First-principles data

Compound, Symmetry, Method, Result
indium tungsten nitride In2WN4, I-42d, r2SCAN+rVV10, net magnetic moment μ 0.0 μB/atom
mercury molybdenum oxide Hg2MoO4, C2/c, "r2SCAN with independent particles and HSE06's gap, at 589 nm", Δn at 589 nm (for hν < direct Eg) 0.640; n at 589 nm (for ħω < direct Eg) 2.40